First-principles data

| formula | space group | system | theory | max. power factor/τ (T = 300 K) [×10¹⁰ W/(m K² s)] | max. power factor/τ (T = 600 K) [×10¹⁰ W/(m K² s)] | max. power factor/τ (T = 900 K) [×10¹⁰ W/(m K² s)] |
|---|---|---|---|---|---|---|
| AlNbO4 | Pbcn | electrons | r2SCAN + spin-orbit coupling | 13 | 25 | 32 |